Computed values

Q: What does HSE give for zinc tungsten oxide (ZnWO4) (F-43m)?
A: The magnetic moment is 0.0 Bohr magnetons per atom.